Computed values

Task: estimate the DFT (PBEsol) result for In$_{5}$GaP$_{2}$Sb$_{4}$ (space group Cm).
Answer: atomic volume 30.3 Å3/atom

Task: estimate the rSCAN result for LaYCoNiSe$_{6}$ (space group R3).
Answer: atomic volume 20.7 Å3/atom